## AlGaO3 (space group No. 155)
r2SCAN meta-GGA results
theoretical density: 5.30 g/cc
energy relative to competing phases: 20 meV atom⁻¹
crystal binding energy relative to isolated atoms: 5.67 eV per atom